CdRhCl6 in R-3 / SevenNet-0 (machine-learned potential) / ΔEf -0.75 eV per atom
Dy2CuO4 in I4/mmm / N12 (remark: doubtful: it includes the strain energy of another functional's geometry) / ΔEf -2.43 eV per atom
Cd5HgS3Te3 in Cm / MACE-MPA-0 (machine-learned potential) / ΔEf -0.47 eV per atom
magnesium tin nitride in R-3m / PBEsol / ΔEf -0.40 eV per atom
Sc5Mn4Cu in P4/mmm / SevenNet-0 (machine-learned potential) / ΔEf -0.03 eV per atom
TaSi6C3Ge4 in R3m / SOGGA (remark: doubtful: it includes the strain energy of another functional's geometry) / ΔEf 0.32 eV per atom
ordered In0.6Ga0.4As in C2 / SevenNet-l3i5 (machine-learned potential) / ΔEf -0.28 eV per atom
C3H5NS2 in P-1 / OFR2 (remark: doubtful: it includes the strain energy of another functional's geometry) / ΔEf -0.10 eV per atom
CaTeSe2 in P4mm / PBEsol / ΔEf -0.84 eV per atom
PtPd4Cu3 in Pmmm / PET-OMAD-S (machine-learned potential) / ΔEf -0.08 eV per atom
BaAu2Bi4 in Cmmm / rMS-RPBEl (remark: doubtful: it includes the strain energy of another functional's geometry) / ΔEf -0.35 eV per atom
Ca3Al3Ge2NbO14 in P321 / HSE06 (remark: doubtful: it includes the strain energy of another functional's geometry) / ΔEf -2.84 eV per atom